DFT results

compound & system & theory & remark & ΔE$_{rxn}$ for the ligand-uptake step [eV] \\
\hline
β-ZrF4(-111) & reaction Zr* + TMEDA(g) → Zr(TMEDA)* (TMEDA = tetramethylethylenediamine) at a top Zr atom (originally bonded to 6 F), 1.80 nm² cell & HSE06-D3(BJ)//r2SCAN+rVV10 & not checked against measurements & -1.59 \\
clean a-Al$_{2}$O$_{3}$ & reaction Al* + CH3OH(g) → Al(OCH3)* + H* (on O) at a top Al atom (originally bonded to 3 O), 1.11 nm² slab cell & ωB97M-V//r2SCAN+rVV10 & not checked against measurements; one patch of a glass that a learned potential made & -1.93 \\
HfF$_{4}$ (100) & reaction Hf* + F* + HI(g) → HfI* + HF(g) at a top Hf atom (originally bonded to 6 F), 1.52 nm² slab cell & ωB97M-V//r2SCAN+rVV10 & not checked against measurements & 0.38 \\
fluorinated β-Ga$_{2}$O$_{3}$(010) with 11.6 F/nm² & reaction Ga* + CH3CN(g) → Ga(CH3CN)* at a top Ga atom (originally bonded to 3 F and 2 O), 1.37 nm² slab cell & ωB97M-V//r2SCAN+rVV10 & not checked against measurements; the surface is metastable, as it has a lower form & -1.48 \\
(01$\bar{1}$2) face of α-AlF$_{3}$ after addition of one AlF$_{3}$ formula unit & reaction Al* + F* + SiBr4(g) → AlBr* + SiFBr3(g) at the added Al atom (originally bonded to 5 F), 1.92 nm² slab cell & r2SCAN+rVV10 & not checked against measurements & -0.19 \\
sixfold-coordinated site on ScF$_{3}$(100) & reaction Sc* + F* + CH4(g) → Sc(CH3)* + HF(g) at a top Sc atom (originally bonded to 6 F), 1.62 nm² slab cell & RPBE//r2SCAN+rVV10 & not checked against measurements & 2.62 \\
AlOF in the amorphous phase & reaction Al(acac)* + F* + Sn(acac)2(g) → Al(acac)2* + SnF(acac)(g) at a top Al atom (originally bonded to 4 F and 2 O), 1.39 nm² supercell with the surface rebuilt & RPBE//r2SCAN+rVV10 & not checked against measurements; a state may be metastable; one site of one small amorphous model & 1.18 \\
amorphous HfO2 with 6.7 F per nm² & reaction Hf* + F* + Hhfac(g) → Hf(hfac)* + HF(g) at a top Hf atom (originally bonded to 5 F and 1 O), 1.19 nm² cell & rev-vdW-DF2//r2SCAN+rVV10 & not checked against measurements; a state may be metastable; one patch of a glass that a learned potential made; the surface is metastable, as it has a lower form & -0.20 \\
SnF$_{4}$ (001) & reaction Sn(CH3)* + F* + CH4(g) → Sn(CH3)2* + HF(g) at a top Sn atom (originally bonded to 6 F), 1.65 nm² slab cell & HSE06-D3(BJ)//r2SCAN+rVV10 & not checked against measurements; a state may be metastable & 1.79 \\
β-ZrF$_{4}$(100) slab with one ZrF$_{4}$ unit added & reaction Zr(PMe3)* + PMe3(g) → Zr(PMe3)2* at the added Zr atom (originally bonded to 6 F), 1.54 nm² slab cell & r2SCAN+rVV10 & not checked against measurements; a state may be metastable & -1.16 \\
bare MgO(100) & reaction Mg* + Htfac(g) → Mg(tfac)* + H* (on O) (tfac = trifluoroacetylacetonate) at a top Mg atom (originally bonded to 5 O), 1.41 nm² cell & rev-vdW-DF2//r2SCAN+rVV10 & not checked against measurements & -1.35 \\
NiF$_{2}$ (110) & reaction NiCl* + F* + HCl(g) → NiCl2* + HF(g) at a top Ni atom (originally bonded to 5 F), 1.20 nm² slab cell & rev-vdW-DF2//r2SCAN+rVV10 & not checked against measurements; a state may be metastable; its electronic state is in doubt & -0.20 \\
YF$_{3}$ (010) & reaction Y* + F* + Sn(acac)2(g) → Y(acac)* + SnF(acac)(g) at a top Y atom (originally bonded to 8 F), 1.66 nm² slab cell & rev-vdW-DF2//r2SCAN+rVV10 & not checked against measurements & -0.24 \\
α-cristobalite SiO$_{2}$(101) with an F coverage of 4.9 nm⁻² & reaction Si* + F* + H2O(g) → Si(OH)* + HF(g) at a top Si atom (originally bonded to 3 O and 1 F), 1.63 nm² slab cell & ωB97M-V//r2SCAN+rVV10 & not checked against measurements & 0.33 \\
MgF$_{2}$ (110) & reaction MgBr* + F* + SiBr4(g) → MgBr2* + SiFBr3(g) at a top Mg atom (originally bonded to 5 F), 1.58 nm² slab cell & RPBE//r2SCAN+rVV10 & not checked against measurements; a state may be metastable & 0.17 \\
pristine rutile TiO$_{2}$(110) & reaction Ti* + Hacac(g) → Ti(acac)* + H* (on O) at a top Ti atom (originally bonded to 5 O), 1.15 nm² slab cell & HSE06-D3(BJ)//r2SCAN+rVV10 & not checked against measurements; sensitive to the slab's thickness & -2.29 \\
pristine rutile SnO$_{2}$(110) & reaction Sn* + Hhfac(g) → Sn(hfac)* + H* (on O) at a top Sn atom (originally bonded to 5 O), 1.29 nm² slab cell & rev-vdW-DF2//r2SCAN+rVV10 & not checked against measurements; sensitive to the slab's thickness & -2.51 \\
SrF2(111) & reaction Sr* + F* + CH4(g) → Sr(CH3)* + HF(g) at a top Sr atom (originally bonded to 7 F), 1.29 nm² cell & RPBE//r2SCAN+rVV10 & not checked against measurements & 3.22 \\
CoCl$_{2}$ (10$\bar{1}$4) & reaction Co* + pyridine(g) → Co(py)* (py = pyridine) at a top Co atom (originally bonded to 5 Cl), 1.49 nm² slab cell & r2SCAN+rVV10 & not checked against measurements & -1.29 \\
GaF3(01-12) at its fivefold site & reaction Ga(OCH3)2* + F* + CH3OH(g) → Ga(OCH3)3* + HF(g) at a top Ga atom (originally bonded to 5 F), 2.01 nm² cell & HSE06-D3(BJ)//r2SCAN+rVV10 & not checked against measurements; a state may be metastable & 0.65 \\
MgCl2(10-14) & reaction Mg(hfac)* + Cl* + Hhfac(g) → Mg(hfac)2* + HCl(g) at a top Mg atom (originally bonded to 5 Cl), 1.56 nm² cell & HSE06-D3(BJ)//r2SCAN+rVV10 & not checked against measurements & -0.18 \\
clean (10$\bar{1}$0) facet of wurtzite-structure ZnO & reaction Zn(CH3COO)* + CH3COOH(g) → Zn(CH3COO)2* + H* (on O) at a top Zn atom (originally bonded to 3 O), 1.34 nm² slab cell & ωB97M-V//r2SCAN+rVV10 & not checked against measurements; a state may be metastable & -1.77 \\
δ-ZnCl2(100) & reaction Zn* + THF(g) → Zn(THF)* at a top Zn atom (originally bonded to 4 Cl), 1.82 nm² cell & RPBE//r2SCAN+rVV10 & not checked against measurements & 0.18 \\
fluorinated m-ZrO$_{2}$($\bar{1}$11) with 18.0 F/nm² & reaction ZrCl2* + F* + SiCl4(g) → ZrCl3* + SiFCl3(g) at a top Zr atom (originally bonded to already come out onto the surface, 6.4 Å from its site, and has 6 F), 1.33 nm² supercell with the surface rebuilt & ωB97M-V//r2SCAN+rVV10 & not checked against measurements; the surface has many rebuilt forms, and lower ones may exist; the surface is metastable, as it has a lower form & -0.26 \\
LaF3(0001) & reaction La* + TMEDA(g) → La(TMEDA)* (TMEDA = tetramethylethylenediamine) at a top La atom (originally bonded to 9 F), 1.33 nm² cell & RPBE//r2SCAN+rVV10 & not checked against measurements & 0.28 \\
InF$_{3}$ (01$\bar{1}$2) & reaction InI* + F* + SiI4(g) → InI2* + SiFI3(g) at a top In atom (originally bonded to 6 F), 1.17 nm² slab cell & rev-vdW-DF2//r2SCAN+rVV10 & not checked against measurements; a state may be metastable & -0.58 \\
MnCl2(10-14) & reaction Mn* + PMe3(g) → Mn(PMe3)* at a top Mn atom (originally bonded to 5 Cl), 1.58 nm² cell & ωB97M-V//r2SCAN+rVV10 & not checked against measurements & -1.24 \\
CuCl$_{2}$ (001) & reaction Cu* + Cl* + HCOOH(g) → Cu(HCOO)* + HCl(g) at a top Cu atom (originally bonded to 4 Cl), 1.67 nm² slab cell & r2SCAN+rVV10 & not checked against measurements; a lower magnetic state may exist & 0.63 \\
fluorinated bixbyite In2O3(111), with 3.4 F per nm² & reaction In* + F* + SiBr4(g) → InBr* + SiFBr3(g) at a top In atom (originally bonded to 3 O and 3 F), 1.78 nm² cell & r2SCAN+rVV10 & not checked against measurements & -1.12 \\
ZnF$_{2}$ (110) & reaction Zn* + TMEDA(g) → Zn(TMEDA)* (TMEDA = tetramethylethylenediamine) at a top Zn atom (originally bonded to 5 F), 1.65 nm² slab cell & HSE06-D3(BJ)//r2SCAN+rVV10 & not checked against measurements & -2.38 \\